First-principles data

| formula | system | functional | result |
|---|---|---|---|
| gaseous LaEtCl2⁻ | doublet, anion of: dichloro(ethyl)lanthanum | ωB97X-D3(BJ) | La–C interatomic distance (central atom to ligand) 2.495 Å; La–Cl interatomic distance (central atom to ligand) 2.688 Å; smallest ∠(C–La–Cl) 107 deg; largest angle subtended at La by C and Cl 112 deg; Cl–La–Cl angle 115 deg |
| gaseous La(iPr)3 | - | PBE0-D3(BJ) | La-C bond length (central atom to ligand) 2.461 Å; IAO partial charge of the central La atom 0.95 e; q(La) of the central atom from Bader analysis 1.77 e |